[r2SCAN-D4//ωB97X-D3(BJ)] the gas-phase dissociative ionization e⁻ + TeH(iPr) → TeH⁺ + iPr + 2 e⁻ (remark: not checked against measurements): thermochemical threshold energy at 0 K = 10.88 eV
[LAK on r2SCAN geometries] a-InGaZnO (In:Ga:Zn = 4:2:3), Ga atom (bonded to 5 O at 1.90 to 2.01 Å), defect-free, melt-quenched sample 1 (remark: such values missed their lab check; a learned potential made the glass): quadrupole coupling C_Q of ⁷¹Ga = 21.9 MHz
[r2SCAN-D4//ωB97X-D3(BJ)] gas-phase dissociative ionization e⁻ + MgCl(OtBu) → MgCl + OtBu⁺ (rearranged) + 2 e⁻ (remark: not checked against measurements): thermochemical threshold energy at 0 K = 9.80 eV
[scalar-relativistic r2SCAN] an isolated pair of neutral Ge and Lu atoms, lowest electronic state found, classical scattering by the repulsive part of the potential, Ge striking Lu at rest, by laboratory energy (remark: not checked against measurements): nuclear stopping cross section (at 142 eV) = 266 eV Å², nuclear stopping cross section (at 425 eV) = 509 eV Å², nuclear stopping cross section (at 1415 eV) = 963 eV Å², nuclear stopping cross section (at 4245 eV) = 1620 eV Å²
[BEEF-vdW on rescaled rev-vdW-DF2 geometries] Sn-doped stepped Rh(211) (one dopant atom on the Rh site 4.5 Å below the surface) (remark: the same calculation in rev-vdW-DF2 missed its lab check on pure metals): substitution energy (Sn taken from solid α-Sn, Rh returned to solid Rh) = -0.49 eV
[PBE0-D3(BJ)//ωB97X-D3(BJ)] the gas-phase ion-pair formation e⁻ + PtF2 → PtF⁺ + F⁻ + e⁻ (remark: not checked against measurements; a ground state's spin is unsure): thermochemical threshold energy at 0 K = 11.14 eV
[HSE06] all-amorphous SiO2-on-InGaZnO4 stack, In atom (bonded to 4 O at 1.95 to 2.20 Å; 3.1 Å from the defect's centre; 0.7 Å into the amorphous SiO2 from the interface) at an O vacancy with added H (charge +3; 1.2 Å into the amorphous InGaZnO4 from the interface) in a stack (remark: one small model of the interface; includes a wider rearrangement of the stack; atoms move off their sites; the passivant doesn't stay bonded at the defect): intrinsic-atomic-orbital (IAO) charge of In (ground state) = 1.35 e
[transition-state theory on r2SCAN-D4//PBE0-D3(BJ)] gas-phase reaction AlH2(NEtMe) → AlH2(NHMe) + C2H4 (remark: not checked against measurements): log10 of the high-pressure rate constant in s⁻¹ (200 °C) = -19.9, log10 of the high-pressure rate constant in s⁻¹ (300 °C) = -14.1, log10 of the high-pressure rate constant in s⁻¹ (400 °C) = -9.9
[PBEsol] F at a Σ = 13 (510)[001] symmetric tilt GB in body-centred cubic Mo, one solute per 0.76 nm² of boundary area (remark: only its sign in r2SCAN was checked against measurements): Rice-Wang change in the work of separation per solute atom (negative if embrittling) (solute at its most stable site on either fracture surface) = -2.88 eV
[HSE06] α-quartz silicon(IV) oxide, H in an interstitial position (H_i), lowest-energy structure taken separately for each charge (remark: not checked against measurements): lowest principal value of the elastic dipole (positive if it expands the crystal) (charge -1, Fermi level at the valence band top) = -3.0 eV, middle principal value of the elastic dipole (positive if it expands the crystal) (charge -1, Fermi level at the valence band top) = 5.9 eV, highest principal value of the elastic dipole (positive if it expands the crystal) (charge -1, Fermi level at the valence band top) = 8.7 eV
[LAK] ZrCo3B2 (space group R-3m), r2SCAN structure: mean Fermi velocity = 3.77 ×10⁵ m/s
[r2SCAN+rVV10//rev-vdW-DF2] the reaction Mo(NH3)Br2* → Mo(NH3)Br* + Br* on Mo/N-terminated β-Mo2N(001) (remark: the same calculation in rev-vdW-DF2 missed its lab check): activation barrier from the adsorbed reactant = 0.56 eV
[r²SCAN] O-site N in amorphous In-Zn mixed oxide ([In]:[Zn] = 2:1), O site, d(O–In) = 2.13, 2.17, 2.18, 2.24 Å in the pristine structure (remark: a learned potential made the glass; not checked against measurements, and a related check on crystals missed; a single hole may be bound too weakly; one site in one model): transition level below conduction band (+1/0) = -0.12 eV, transition level above valence band (+1/0) = 0.84 eV
[HSE06+D3(BJ)//r2SCAN+rVV10] a 6-atom Mo cluster on monolayer MoS2, lowest form found, unreacted with the surface (remark: the same calculation in r2SCAN+rVV10 missed its lab check; rests on an intact structure that is metastable against reacting with the surface): energy to split into adsorbed clusters of 4 and 2 atoms = 4.14 eV
[RPBE + transition-state theory with a kT/h prefactor] V_O defect in the interface region of Al2O3 on Al0.25Ga0.75N(0001), 0.8 Å into the amorphous Al2O3 from interface 1, the Ga face, (0001), of Al0.25Ga0.75N against Al2O3, total charge 0, reaction: the O vacancy + H2 → 2 H on its cations (remark: one path at one site in one model; an end point may not be fully relaxed; more than one step, with one saddle converged; the path dips below its end; the products have a lower arrangement; not checked against measurements): log10 of the zero-point-corrected reverse rate per second (at 125 °C) = 5.1, log10 of the zero-point-corrected reverse rate per second (at 400 °C) = 8.5
[r²SCAN] wurtzite GaN alloyed with Sc at 16.7% of the cation sites, (0001) layer biaxially strained by +1%, one Ga40Sc8N48 quasirandom cell, no configurational averaging (remark: not checked against measurements): lattice constant a = 3.274 Å, lattice constant c = 5.169 Å
[rev-vdW-DF2] *CH3CH2CH2 → *CH3CHCH2 + *H on t-MoSi2(112) (tetragonal phase, Si-terminated) (remark: not checked against measurements): reaction energy (each species adsorbed separately) = 0.26 eV
[PBEsol] rutile-phase TiO2 with 1 substitutional Si on the Ti sublattice per 8-formula-unit supercell, fully strained epitaxial (101) film on SnO2, P1 phase, ideal rutile axes (remark: not checked against measurements): lattice constant a = 4.797 Å, lattice constant b = 4.769 Å, lattice constant c = 2.875 Å, volume per formula unit = 32.82 Å³, largest deviation of a cell angle from 90° = 3.6 degrees
[HSE06 on r2SCAN geometries] amorphous Ga2O3, Ga atom (bonded to 5 O; 3.50 Å from the defect) at interstitial H (charge +1; as a hydroxyl; nearest metals Ga at 2.5 Å, Ga at 2.7 Å, Ga at 2.8 Å, Ga at 2.8 Å and Ga at 2.8 Å) (remark: such values missed their lab check; a learned potential made the glass): quadrupole coupling C_Q of ⁷¹Ga = 16.5 MHz
[RPBE on r2SCAN geometries] missing Ta atom in amorphous Ru37Ta37N26, site-averaged (remark: not checked against measurements; a learned potential made the glass; only 2 sites gave a value; sites were chosen for an easy hop of the host's atom): formation energy (against bulk Ta) = 2.23 eV
[HSE06 on r2SCAN geometries] a-InGaZnO (In:Ga:Zn = 10:1:1), In atom (bonded to 6 O; to 5 O without the defect; 3.52 Å from the defect) at an O vacancy (charge +2; the missing O was bonded to 3 In; nearest metals In at 2.3 Å, In at 2.3 Å, In at 2.5 Å, In at 3.1 Å and In at 3.2 Å) (remark: such values missed their lab check, which had only other elements; a learned potential made the glass): quadrupole coupling C_Q of ¹¹⁵In = -115 MHz
[r²SCAN] amorphous InGaZnO4, In atom (bonded to 5 O and 1 H; to 5 O without the defect; 2.03 Å from the defect) at an O vacancy holding one H (charge +1; as H on metal; the missing O was bonded to 3 In; nearest metals In at 2.0 Å, In at 2.1 Å, In at 2.3 Å, Zn at 3.1 Å and In at 3.1 Å) (remark: not checked against measurements; a learned potential made the glass; without the cell's charged background, about 0.2 eV higher per unit of positive charge; with the core hole its sign may differ): initial-state In 1s binding-energy shift (relative to its element's mean in the defect-free film) = 0.15 eV, initial-state In 1s binding-energy shift (relative to the same atom without the defect) = -0.10 eV
[rev-vdW-DF2//r2SCAN+rVV10] initially bare m-ZrO2(-111) after adsorption of 3.0 HCl/nm², removal of one surface atom as ZrCl4(g), 1.33 nm² surface cell (remark: not checked against measurements; an upper bound): removal energy (at the easiest site found, with any ligands taken from the surface) = 5.24 eV
[PBEsol ΔSCF on HSE06 geometries] m-phase HfO2(001) on an amorphous SiO2 layer, Hf atom (bonded to 7 O at 2.04 to 2.26 Å; 6.3 Å into the monoclinic HfO2 from the interface) in a stack (remark: atoms' shifts narrowly missed their lab check; one small model of the interface; the frozen core made Hf's shifts 21% too large in test molecules): core-level Hf 4f binding-energy shift (relative to the mean line inside the monoclinic HfO2) = 0.00 eV, initial-state part of the Hf 4f shift (relative to the mean line inside the monoclinic HfO2) = 0.00 eV, final-state (screening) part of the Hf 4f shift (relative to the mean line inside the monoclinic HfO2) = 0.00 eV